Crystal & Space group & Functional & Remark & Conduction-band effective mass [m₀] \\
\hline
TiSnS4 & I-4, tetragonal & TASK & - & 0.70 \\
ordered Mg0.25Cd0.5Zn0.25Se & R3m, rhombohedral & DFT (r2SCAN) & - & 0.13 \\
AlZn2SbSO5 & P1, triclinic & HLE17 & - & 0.30 \\
ordered Ga0.625Al0.375Sb & P3m1, trigonal & EV93 & - & 0.07 \\
BeCd3Se2Te2 & Fmm2, orthorhombic & SG4 & - & 0.10 \\
CsZnI3 & Cmc21 & DFT (r2SCAN) & - & 0.38 \\
MgZn4HgO6 & C2, monoclinic & DFT (r2SCAN) & - & 0.20 \\
ordered Na3GaAs1.5P0.5 & Cm, monoclinic & DFT (r2SCAN) & - & 0.55 \\
BaTa2O6 & Pbam, orthorhombic & N12 & doubtful & 1.27 \\
CsRbGeF4Br2 & I-4m2, tetragonal & r2SCAN+SOC & - & 0.63 \\
Rb2HgGeSe4 & I-4 & DFT-PBEsol & - & 0.27 \\
RbIrSe2 & R3m, rhombohedral & DFT-PBEsol & - & 0.33 \\